First-principles data

We ran DFT-LDA on Ti$_{2}$MoIr(110) (space group Fm$\bar{3}$m) and found that its WF is 4.69 eV.

We ran DFT (r2SCAN) on AgZn$_{2}$InTe$_{4}$ (space group I$\bar{4}$2m) and found that its theoretical bandgap energy is 1.05 eV.